Simulation summary

MgV₂O₆ (magnesium metavanadate) (space group #12) | LDA | E_f -2.7 eV/atom; vs experiment: formation enthalpy = -526.19 kcal/mol, or -2.5353 eV/atom (298 K)
SnSiGe₂O₈ (space group #71) | r2SCAN | E_f -2.0 eV/atom
chalcopyrite copper gallium telluride | WC (remark: doubtful: it includes the strain energy of another functional's geometry) | E_f -0.2 eV/atom; vs experiment: formation enthalpy = -168.2 kJ/mol
CoPtAl₂ (space group #123) | PBE | E_f -0.8 eV/atom
AlInGa₆As₈ (space group #121) | PW91 (remark: doubtful: it includes the strain energy of another functional's geometry) | E_f -0.3 eV/atom
Mo₄S₇Se (space group #156) | r2SCAN (remark: doubtful: it includes the strain energy of another functional's geometry) | E_f -1.0 eV/atom
ZrPtS₂Se₂ (space group #6) | PBE (remark: doubtful: it includes the strain energy of another functional's geometry) | E_f -0.9 eV/atom
BaSr₃ (space group #225) | PBEsol | E_f 0.0 eV/atom
GeCO4 (space group Cc) | MACE-MPA-0 (machine-learned potential) | E_f -1.3 eV/atom
SiO₂ (silicon dioxide) (space group #180) | PBE | E_f -2.8 eV/atom; vs experiment: SiO2 (α-tridymite): formation enthalpy = -909.06 kJ/mol (298 K)
LiSrB₃S₆ (space group #9) | PBEsol (remark: doubtful: it includes the strain energy of another functional's geometry) | E_f -0.9 eV/atom
GaAlPAs (space group #156) | PBEsol | E_f -0.4 eV/atom
TiSiN₂O (space group #9) | PW91 (remark: doubtful: it includes the strain energy of another functional's geometry) | E_f -1.8 eV/atom
Al₄AsP₃ (space group #215) | LAK | E_f -0.7 eV/atom
Cd₂AsCl (space group #160) | PET-OMat-S (machine-learned potential) | E_f -0.5 eV/atom
Pd₆SiGe₂ (space group #174) | PET-OMat-S (machine-learned potential) | E_f -0.6 eV/atom
KMgSb (space group #129) | PBE | E_f -0.6 eV/atom
Sn₃PbSe₂Te₂ (space group #139) | vdW-DF2 (remark: doubtful: it includes the strain energy of another functional's geometry) | E_f -0.2 eV/atom
Na₃LiC₂O₆ (space group #8) | RPBE+D3 (remark: doubtful: it includes the strain energy of another functional's geometry) | E_f -1.7 eV/atom
Co2NiSi6 (space group Immm) | PET-OMat-S (machine-learned potential) | E_f -0.4 eV/atom
Ag₂NiSn (space group #129) | LDA (remark: doubtful: it includes the strain energy of another functional's geometry) | E_f -0.1 eV/atom
CoCuSi₂ (space group #26) | PBE (remark: doubtful: it includes the strain energy of another functional's geometry) | E_f -0.2 eV/atom
TaW2ZrSe8 (space group Pmm2) | r2SCAN+D3(BJ) | E_f -0.8 eV/atom
InB₅N₆ (space group #8) | PBE (remark: doubtful: it includes the strain energy of another functional's geometry) | E_f -0.7 eV/atom
MoCoSi (space group #62) | revPBE (remark: doubtful: it includes the strain energy of another functional's geometry) | E_f -0.4 eV/atom
Hf2Ti2NbC5 (space group Imm2) | r2SCAN+rVV10 (remark: doubtful: it includes the strain energy of another functional's geometry) | E_f -1.0 eV/atom
NbWMo (space group #42) | MACE-MPA-0 (machine-learned potential) | E_f -0.1 eV/atom
AlIn₅P₅As (space group #1) | PBE+D3(BJ) (remark: doubtful: it includes the strain energy of another functional's geometry) | E_f -0.2 eV/atom
HfTi (space group #12) | PBEsol | E_f 0.0 eV/atom
cubic scandium mononitride | PBEsol | E_f -2.1 eV/atom; vs experiment: formation enthalpy = -75 kcal/mol, or -1.63 eV/atom (298 K)
In2GaAlAs4 (space group Cm) | PBE (remark: doubtful: it includes the strain energy of another functional's geometry) | E_f -0.3 eV/atom
Hf4TiSnS12 (space group P-1) | PET-OMAD-S+D3(BJ) (machine-learned potential) | E_f -1.5 eV/atom